DFT results

- PdMnSrAs2(100) slab (I-4m2), thickness t = 8.3 Å: HSE06 (remark: doubtful: it includes the strain energy of another functional's geometry) surface energy per unit area 1.11 J/m²
- Ba2IrPt3Ge4 (P-4m2), neutral Pt interstitial, 30-atom cell, from the pure elements: r²SCAN+SOC (remark: doubtful: it includes the strain energy of another functional's geometry) E_form 1.22 eV
- VO2 (P-1): HSEsol highest spin moment of any atom 1.542 μ_B
- In2PdSc (C2/m), substitutional Pb on the In site (12-fold site), 1-in-16 replacement: HSE06 substitution energy E_sub 0.25 eV
- Al2GaIn3P6 (Cm), neutral P-site vacancy (site 6 of 6), 36 atoms per supercell: r²SCAN+rVV10 net spin magnetisation per cell 1 μ_B, highest spin moment of any atom 0.077 μ_B
- Ta2Nb2CrN5 (I4mm), (110) surface, 4.3 Å film: BEEF-vdW (remark: not the ground state) work function Φ 3.51 eV
- Au3In4Sn2 (P-3m1), Al substituting for Sn, 1 in 8: r²SCAN cell length a 4.701 Å, c-axis length 11.24 Å, mean distance between the dopant and its 4 nearest neighbours 2.682 Å, relative change in mean atomic volume -1.289 %
- BiLa3O (R-3m): r²SCAN density of states within about 0.4 eV of the Fermi energy 1.031 states/eV per atom
- AuPt7Cu (Imm2): PET-OMAD-S (machine-learned potential) bulk modulus B_0 242 GPa
- Sc2Ni4GaGe3 (P-4m2): rev-vdW-DF2 density of states within about 0.4 eV of the Fermi energy 0.617 states/eV per atom
- B4PAsSb2 (Pmm2): r²SCAN+rVV10 calculated largest energy gap near the Fermi level 0.328 eV, calculated electronic gap between occupied and empty levels 0.328 eV
- Ga4Zr8CN3 (P-3m1): TASK density of states within about 0.4 eV of the Fermi energy 0.307 states/eV per atom